[r²SCAN with a full core hole] InGaZnO4 (amorphous, low density, 4.75 g/cm³), O atom (neighbours Ga at 1.88 Å (which has 4 O), Ga at 1.91 Å (4 O), In at 2.29 Å (5 O); 2.28 Å from the defect) at an O vacancy (charge +2; the missing O was bonded to 2 In and 1 Ga; nearest metals In at 1.9 Å, In at 2.5 Å, Ga at 2.7 Å, Ga at 3.4 Å and In at 3.8 Å), 1 eV broadening, energies calibrated against the measured ZnO peak (remark: such values missed their lab check; a learned potential made the glass): X-ray absorption onset E_onset at the O K edge (0.25 Mb criterion) = 531.63 eV, O K-edge XAS centroid (528–548 eV) = 538.10 eV, O K-edge NEXAFS peak position (1st of 3) = 532.7 eV, energy of the 2nd of 3 maxima in the oxygen K-edge X-ray absorption spectrum = 534.4 eV, position of the 3rd of 3 oxygen K-edge X-ray absorption peaks = 537.9 eV
[r²SCAN with half a core hole] amorphous In-Ga-Zn oxide (In:Ga:Zn = 2:3:1), O atom (of a hydroxyl; neighbours In at 2.23 Å (which has 6 O), In at 2.26 Å (5 O), In at 2.40 Å (6 O); H at 0.984 Å; 0.98 Å from the defect) at interstitial H (charge +1; as a hydroxyl; nearest metals Ga at 2.5 Å, In at 2.6 Å, In at 2.6 Å, In at 2.8 Å and Zn at 3.2 Å), 1 eV broadening, energy scale calibrated to ZnO's measured peak (remark: such values missed their lab check; a learned potential made the glass; includes a lasting rearrangement of the glass): X-ray absorption onset E_onset at the O K edge (0.25 Mb criterion) = 533.47 eV, O K-edge XAS centroid (528–548 eV) = 539.59 eV, O K-edge NEXAFS peak position (1st of 2) = 534.9 eV, energy of the 2nd of 2 maxima in the oxygen K-edge X-ray absorption spectrum = 539.3 eV